Calculated properties

With PBEsol ΔSCF on r2SCAN+rVV10 geometries, we obtain for a surface Hf atom (bonded to 6 O, and to Cl of the adsorbate; 1.2 Å below the adsorbate-free surface's top heavy atom) beside reacted SiCl4 (split into Cl3Si (on Hf and O) and Cl (on Hf)) on clean monoclinic HfO<sub>2</sub>(001) slab (at a coverage of 0.95/nm²) (remark: its lab check passed, but had no case like this; the surface is metastable, as it has a lower form; includes a rearrangement of the slab; its calibration, in a metal, may not carry over; other products may be lower; less sure for a transition metal in a compound) a Hf 4f7/2 core-level binding energy (CLBE, from the surface's pre-adsorption vacuum level, aligned to one measured peak) of 22.15 eV.